Calculated properties

gaseous VI4, name: vanadium tetraiodide by binary-encounter-Bethe (BEB) theory on G0W0 levels//ωB97X-D3(BJ) (remark: not checked against measurements) => total EI cross section (10 eV) 0.436 Å², total EI cross section (12 eV) 2.98 Å², total EI cross section (15 eV) 8.13 Å², total EI cross section (20 eV) 14.4 Å², total EI cross section (30 eV) 21.6 Å², total EI cross section (50 eV) 25.4 Å²
gaseous Mo(CO)5(N2), name: pentacarbonyl(dinitrogen)molybdenum by binary-encounter-Bethe (BEB) theory on G0W0 levels//ωB97X-D3(BJ) (remark: not checked against measurements) => total EI cross section (10 eV) 0.942 Å², total EI cross section (12 eV) 1.92 Å², total EI cross section (15 eV) 3.26 Å², total EI cross section (20 eV) 7.39 Å², total EI cross section (30 eV) 14.7 Å², total EI cross section (50 eV) 21.4 Å²
gaseous GeCl2(NHMe2), name: dichloro(dimethylamine)germanium by binary-encounter-Bethe (BEB) theory on G0W0 levels//ωB97X-D3(BJ) (remark: not checked against measurements) => total EI cross section (10 eV) 0.188 Å², total EI cross section (12 eV) 1.11 Å², total EI cross section (15 eV) 3.65 Å², total EI cross section (20 eV) 8.13 Å², total EI cross section (30 eV) 14.3 Å², total EI cross section (50 eV) 18.9 Å²
gaseous RuCl2(CO)4, name: tetracarbonyldichlororuthenium by binary-encounter-Bethe (BEB) theory on Hartree-Fock orbitals with an ωB97M-V threshold (remark: not checked against measurements) => total EI cross section (10 eV) 0.0486 Å², total EI cross section (12 eV) 0.682 Å², total EI cross section (15 eV) 2.61 Å²
gaseous GeH(OH), name: hydrido(hydroxo)germanium by binary-encounter-Bethe (BEB) theory on G0W0 levels//ωB97X-D3(BJ) (remark: not checked against measurements) => total EI cross section (10 eV) 0.123 Å², total EI cross section (12 eV) 0.525 Å², total EI cross section (15 eV) 1.34 Å², total EI cross section (20 eV) 2.75 Å², total EI cross section (30 eV) 4.58 Å², total EI cross section (50 eV) 5.91 Å²
gaseous Ru(allyl)Cl(CO)3, name: (allyl)tricarbonylchlororuthenium by binary-encounter-Bethe (BEB) theory on G0W0 levels//ωB97X-D3(BJ) (remark: not checked against measurements) => total EI cross section (10 eV) 0.215 Å², total EI cross section (12 eV) 1.58 Å², total EI cross section (15 eV) 4.17 Å², total EI cross section (20 eV) 9.26 Å², total EI cross section (30 eV) 17.4 Å², total EI cross section (50 eV) 24.3 Å²
gaseous GaCl(OH2), name: aquachlorogallium by binary-encounter-Bethe (BEB) theory on G0W0 levels//ωB97X-D3(BJ) (remark: not checked against measurements) => total EI cross section (10 eV) 0.132 Å², total EI cross section (12 eV) 0.751 Å², total EI cross section (15 eV) 2.13 Å², total EI cross section (20 eV) 4.28 Å², total EI cross section (30 eV) 7.03 Å², total EI cross section (50 eV) 9.17 Å²
gaseous MoCl, name: molybdenum monochloride by binary-encounter-Bethe (BEB) theory on G0W0 levels//ωB97X-D3(BJ) (remark: not checked against measurements) => total EI cross section (10 eV) 0.574 Å², total EI cross section (12 eV) 1.60 Å², total EI cross section (15 eV) 3.59 Å², total EI cross section (20 eV) 6.06 Å², total EI cross section (30 eV) 8.79 Å², total EI cross section (50 eV) 10.5 Å²
gaseous AsCl2(NiPr2), name: dichloro(diisopropylamino)arsine by binary-encounter-Bethe (BEB) theory on G0W0 levels//ωB97X-D3(BJ) (remark: not checked against measurements) => total EI cross section (10 eV) 0.167 Å², total EI cross section (12 eV) 1.00 Å², total EI cross section (15 eV) 4.26 Å², total EI cross section (20 eV) 11.3 Å², total EI cross section (30 eV) 21.3 Å², total EI cross section (50 eV) 29.1 Å²
gaseous Zr(SiH3)(OMe)3, name: trimethoxo(silyl)zirconium by binary-encounter-Bethe (BEB) theory on G0W0 levels//ωB97X-D3(BJ) (remark: not checked against measurements) => total EI cross section (10 eV) 0.416 Å², total EI cross section (12 eV) 1.56 Å², total EI cross section (15 eV) 4.33 Å², total EI cross section (20 eV) 9.73 Å², total EI cross section (30 eV) 17.2 Å², total EI cross section (50 eV) 23.1 Å²
gaseous SeCl3, name: selenium trichloride by binary-encounter-Bethe (BEB) theory on G0W0 levels//ωB97X-D3(BJ) (remark: not checked against measurements) => total EI cross section (10 eV) 0.0287 Å², total EI cross section (12 eV) 0.381 Å², total EI cross section (15 eV) 2.37 Å², total EI cross section (20 eV) 6.03 Å², total EI cross section (30 eV) 10.7 Å², total EI cross section (50 eV) 14.2 Å²
gaseous Ge(allyl)Me3, name: (allyl)trimethylgermane by binary-encounter-Bethe (BEB) theory on G0W0 levels//ωB97X-D3(BJ) (remark: not checked against measurements) => total EI cross section (10 eV) 0.182 Å², total EI cross section (12 eV) 1.01 Å², total EI cross section (15 eV) 3.25 Å², total EI cross section (20 eV) 8.41 Å², total EI cross section (30 eV) 15.6 Å², total EI cross section (50 eV) 20.9 Å²
gaseous CoCl2(thf), name: dichloro(tetrahydrofuran)cobalt by binary-encounter-Bethe (BEB) theory on G0W0 levels//ωB97X-D3(BJ) (remark: not checked against measurements) => total EI cross section (10 eV) 0.00443 Å², total EI cross section (12 eV) 0.621 Å², total EI cross section (15 eV) 2.83 Å², total EI cross section (20 eV) 7.14 Å², total EI cross section (30 eV) 13.8 Å², total EI cross section (50 eV) 19.8 Å²
gaseous Mo(tBu)Cl5, name: (tert-butyl)pentachloromolybdenum by binary-encounter-Bethe (BEB) theory on G0W0 levels//ωB97X-D3(BJ) (remark: not checked against measurements) => total EI cross section (10 eV) 0.0736 Å², total EI cross section (12 eV) 1.30 Å², total EI cross section (15 eV) 5.59 Å², total EI cross section (20 eV) 14.0 Å², total EI cross section (30 eV) 25.1 Å², total EI cross section (50 eV) 33.6 Å²
gaseous GaMe2(OSiMe3), name: dimethyl(trimethylsiloxo)gallium by binary-encounter-Bethe (BEB) theory on G0W0 levels//ωB97X-D3(BJ) (remark: not checked against measurements) => total EI cross section (10 eV) 0.0192 Å², total EI cross section (12 eV) 0.674 Å², total EI cross section (15 eV) 3.02 Å², total EI cross section (20 eV) 8.75 Å², total EI cross section (30 eV) 16.6 Å², total EI cross section (50 eV) 23.0 Å²
gaseous TiH3, name: titanium trihydride by binary-encounter-Bethe (BEB) theory on Hartree-Fock orbitals with an ωB97M-V threshold (remark: not checked against measurements) => total EI cross section (10 eV) 0.0984 Å², total EI cross section (12 eV) 0.405 Å², total EI cross section (15 eV) 1.43 Å², total EI cross section (20 eV) 2.88 Å², total EI cross section (30 eV) 4.46 Å², total EI cross section (50 eV) 5.34 Å²
gaseous Y(OH)(OEt)2, name: diethoxo(hydroxo)yttrium by binary-encounter-Bethe (BEB) theory on G0W0 levels//ωB97X-D3(BJ) (remark: not checked against measurements) => total EI cross section (10 eV) 0.0680 Å², total EI cross section (12 eV) 1.04 Å², total EI cross section (15 eV) 3.31 Å², total EI cross section (20 eV) 8.16 Å², total EI cross section (30 eV) 15.0 Å², total EI cross section (50 eV) 21.1 Å²
gaseous VOF, name: fluorooxovanadium by binary-encounter-Bethe (BEB) theory on Hartree-Fock orbitals with an ωB97M-V threshold (remark: not checked against measurements) => total EI cross section (10 eV) 0.0248 Å², total EI cross section (12 eV) 0.140 Å², total EI cross section (15 eV) 0.607 Å²
gaseous FeO, name: iron monoxide by binary-encounter-Bethe (BEB) theory on G0W0 levels//ωB97X-D3(BJ) (remark: not checked against measurements) => total EI cross section (10 eV) 0.151 Å², total EI cross section (12 eV) 0.646 Å², total EI cross section (15 eV) 1.52 Å², total EI cross section (20 eV) 2.75 Å², total EI cross section (30 eV) 4.32 Å², total EI cross section (50 eV) 5.74 Å²
gaseous SbH2(NHtBu), name: (tert-butylamido)dihydridoantimony by binary-encounter-Bethe (BEB) theory on G0W0 levels//ωB97X-D3(BJ) (remark: not checked against measurements) => total EI cross section (10 eV) 0.307 Å², total EI cross section (12 eV) 1.11 Å², total EI cross section (15 eV) 3.46 Å², total EI cross section (20 eV) 8.13 Å², total EI cross section (30 eV) 14.5 Å², total EI cross section (50 eV) 19.3 Å²
gaseous GeH3(NEt2), name: (diethylamino)germane by binary-encounter-Bethe (BEB) theory on G0W0 levels//ωB97X-D3(BJ) (remark: not checked against measurements) => total EI cross section (10 eV) 0.275 Å², total EI cross section (12 eV) 0.652 Å², total EI cross section (15 eV) 2.70 Å², total EI cross section (20 eV) 7.08 Å², total EI cross section (30 eV) 13.4 Å², total EI cross section (50 eV) 18.2 Å²
gaseous YCl2(NiPr2), name: dichloro(diisopropylamido)yttrium by binary-encounter-Bethe (BEB) theory on G0W0 levels//ωB97X-D3(BJ) (remark: not checked against measurements) => total EI cross section (10 eV) 0.310 Å², total EI cross section (12 eV) 1.36 Å², total EI cross section (15 eV) 5.02 Å², total EI cross section (20 eV) 12.1 Å², total EI cross section (30 eV) 21.9 Å², total EI cross section (50 eV) 29.7 Å²
gaseous Se(NHMe)(NEtMe), name: (ethylmethylamido)(methylamido)selenium by binary-encounter-Bethe (BEB) theory on Hartree-Fock orbitals with an ωB97M-V threshold (remark: not checked against measurements) => total EI cross section (10 eV) 0.563 Å², total EI cross section (12 eV) 1.45 Å², total EI cross section (15 eV) 3.23 Å², total EI cross section (20 eV) 7.27 Å², total EI cross section (30 eV) 13.4 Å², total EI cross section (50 eV) 18.4 Å²
gaseous V(vinyl)Cl3, name: trichloro(vinyl)vanadium by binary-encounter-Bethe (BEB) theory on G0W0 levels//ωB97X-D3(BJ) (remark: not checked against measurements) => total EI cross section (10 eV) 0.0170 Å², total EI cross section (12 eV) 0.331 Å², total EI cross section (15 eV) 2.69 Å², total EI cross section (20 eV) 7.13 Å², total EI cross section (30 eV) 13.1 Å², total EI cross section (50 eV) 17.8 Å²
gaseous SiCpF3, name: (cyclopentadienyl)trifluorosilane by binary-encounter-Bethe (BEB) theory on G0W0 levels//ωB97X-D3(BJ) (remark: not checked against measurements) => total EI cross section (10 eV) 0.147 Å², total EI cross section (12 eV) 0.602 Å², total EI cross section (15 eV) 1.68 Å², total EI cross section (20 eV) 4.64 Å², total EI cross section (30 eV) 10.1 Å², total EI cross section (50 eV) 15.1 Å²